Computed values

formula, symmetry, functional, result
BaSr₂PbS₄, Imma, r2SCAN+rVV10, Ba 5p electron count per atom (filled states) 6.0; DOS-weighted average of E − E_VBM over occupied Ba 5p states -11.62 eV; Pb 6s electron count per atom (filled states) 2.0; DOS-weighted average of E − E_VBM over occupied Pb 6s states -6.55 eV; Pb 6p electron count per atom (filled states) 1.6; S 3p electron count per atom (filled states) 5.3
Ba₂TaO₃N, Cmcm, r2SCAN, Ba 5p electron count per atom (filled states) 5.9; DOS-weighted average of E − E_VBM over occupied Ba 5p states -11.86 eV; Ta 5d electron count per atom (filled states) 2.5; DOS-weighted average of E − E_VBM over occupied Ta 5d states -3.82 eV; O 2p electron count per atom (filled states) 5.2; DOS-weighted average of E − E_VBM over occupied O 2p states -2.84 eV
FeNi5Sb, P4/mmm, r2SCAN, Sb 5p electron count per atom (filled states) 3.6; occupied Sb 5p band centre relative to EF -4.33 eV
La₂RhPt, Amm2, r2SCAN, Pt 5d electron count per atom (filled states) 8.9; occupied Pt 5d band centre relative to EF -3.52 eV
GaCl₂, Pnna, r2SCAN+rVV10, Ga 4s electron count per atom (filled states) 1.4; DOS-weighted average of E − E_VBM over occupied Ga 4s states -3.41 eV; Ga 4p electron count per atom (filled states) 1.1; Cl 3p electron count per atom (filled states) 5.4; DOS-weighted average of E − E_VBM over occupied Cl 3p states -2.27 eV
Re3S4Cl, P21/c, r2SCAN, Re 5d electron count per atom (filled states) 5.5; DOS-weighted average of E − E_VBM over occupied Re 5d states -3.06 eV; S 3p electron count per atom (filled states) 4.4; DOS-weighted average of E − E_VBM over occupied S 3p states -3.02 eV; Cl 3p electron count per atom (filled states) 5.4; DOS-weighted average of E − E_VBM over occupied Cl 3p states -3.43 eV
spinel ZnCr₂S₄, -, r2SCAN, Zn 3d electron count per atom (filled states) 10; DOS-weighted average of E − E_VBM over occupied Zn 3d states -6.64 eV; Cr 3d electron count per atom (filled states) 4.7; DOS-weighted average of E − E_VBM over occupied Cr 3d states -2.06 eV; S 3p electron count per atom (filled states) 4.8; DOS-weighted average of E − E_VBM over occupied S 3p states -2.93 eV
FeTiTe, F4̄3m, r2SCAN, Fe 3d electron count per atom (filled states) 7.2; DOS-weighted average of E − E_VBM over occupied Fe 3d states -1.02 eV; Ti 3d electron count per atom (filled states) 3.0; DOS-weighted average of E − E_VBM over occupied Ti 3d states -1.47 eV; Te 5s electron count per atom (filled states) 1.6; DOS-weighted average of E − E_VBM over occupied Te 5s states -12.70 eV
LaGaO₃, P4/mbm, r2SCAN, Ga 4p electron count per atom (filled states) 0.7; DOS-weighted average of E − E_VBM over occupied Ga 4p states -3.64 eV; O 2p electron count per atom (filled states) 4.9; DOS-weighted average of E − E_VBM over occupied O 2p states -1.90 eV
Ba₄ZnGa₃, Pmm2, r2SCAN, Ba 5p electron count per atom (filled states) 6.0; occupied Ba 5p band centre relative to EF -14.25 eV; Zn 3d electron count per atom (filled states) 10; occupied Zn 3d band centre relative to EF -7.38 eV; Ga 4s electron count per atom (filled states) 1.4; occupied Ga 4s band centre relative to EF -6.01 eV
BaSrYWO6, P2, r2SCAN+U, O 2p electron count per atom (filled states) 5.0; DOS-weighted average of E − E_VBM over occupied O 2p states -4.15 eV
TaBe2, Fd-3m, r2SCAN, Ta 5d electron count per atom (filled states) 3.8; occupied Ta 5d band centre relative to EF -1.70 eV
Y₄BiTeSe₂, P2/m, r2SCAN+rVV10, Y 4d electron count per atom (filled states) 2.2; Bi 6s electron count per atom (filled states) 1.6; occupied Bi 6s band centre relative to EF -11.43 eV; Bi 6p electron count per atom (filled states) 3.9; occupied Bi 6p band centre relative to EF -2.78 eV; Te 5s electron count per atom (filled states) 1.6
YNi₂B, P6₂22, r2SCAN, Y 4d electron count per atom (filled states) 2.2; occupied Y 4d band centre relative to EF -2.93 eV; Ni 3d electron count per atom (filled states) 8.8; occupied Ni 3d band centre relative to EF -2.31 eV; B 2p electron count per atom (filled states) 2.7; occupied B 2p band centre relative to EF -3.60 eV
Cs2TlInF6, Fm-3m, r2SCAN, Cs 5p electron count per atom (filled states) 5.9; DOS-weighted average of E − E_VBM over occupied Cs 5p states -6.66 eV; Tl 6s electron count per atom (filled states) 1.8; DOS-weighted average of E − E_VBM over occupied Tl 6s states -2.00 eV; Tl 6p electron count per atom (filled states) 0.4; DOS-weighted average of E − E_VBM over occupied Tl 6p states -3.93 eV
Au₈Al₂Sn, C2/m, r2SCAN, Sn 5p electron count per atom (filled states) 2.8; occupied Sn 5p band centre relative to EF -3.91 eV
RuRhZnSi, F4̄3m, r2SCAN, Ru 4d electron count per atom (filled states) 7.7; occupied Ru 4d band centre relative to EF -2.42 eV; Rh 4d electron count per atom (filled states) 8.5; occupied Rh 4d band centre relative to EF -3.01 eV; Zn 3d electron count per atom (filled states) 9.9; occupied Zn 3d band centre relative to EF -7.45 eV
Pd₂AgAu₃In₃, P6̄2m, r2SCAN, In 5s electron count per atom (filled states) 1.1; occupied In 5s band centre relative to EF -6.35 eV; In 5p electron count per atom (filled states) 2.3; occupied In 5p band centre relative to EF -3.90 eV
LaGeF, Cmcm, r2SCAN, Ge 4p electron count per atom (filled states) 2.8; occupied Ge 4p band centre relative to EF -2.81 eV; F 2p electron count per atom (filled states) 5.5; occupied F 2p band centre relative to EF -7.55 eV
WTeO₆, Fm3̄m, r2SCAN, W 5d electron count per atom (filled states) 3.1; DOS-weighted average of E − E_VBM over occupied W 5d states -4.87 eV; Te 5s electron count per atom (filled states) 0.5; DOS-weighted average of E − E_VBM over occupied Te 5s states -10.60 eV; Te 5p electron count per atom (filled states) 1.1; DOS-weighted average of E − E_VBM over occupied Te 5p states -6.61 eV
C₈H₆Mn₂O₆S₃, P2₁/m, r2SCAN+rVV10, Mn 3d electron count per atom (filled states) 6.0; DOS-weighted average of E − E_VBM over occupied Mn 3d states -1.35 eV; H 1s electron count per atom (filled states) 0.6; DOS-weighted average of E − E_VBM over occupied H 1s states -5.76 eV; C 2p electron count per atom (filled states) 2.5; DOS-weighted average of E − E_VBM over occupied C 2p states -5.56 eV
YZnB₅O₁₀, P2₁/c, r2SCAN, O 2p electron count per atom (filled states) 4.9; DOS-weighted average of E − E_VBM over occupied O 2p states -3.11 eV
Ho₂Ge₂O₇, P4₁2₁2, r2SCAN, O 2p electron count per atom (filled states) 5.0; DOS-weighted average of E − E_VBM over occupied O 2p states -1.78 eV
Tl₂Hg₃Se₄, C2/c, r2SCAN+rVV10, Tl 6s electron count per atom (filled states) 1.9; DOS-weighted average of E − E_VBM over occupied Tl 6s states -4.37 eV; Tl 6p electron count per atom (filled states) 1.2; Hg 5d electron count per atom (filled states) 9.9; DOS-weighted average of E − E_VBM over occupied Hg 5d states -6.54 eV; Se 4p electron count per atom (filled states) 4.7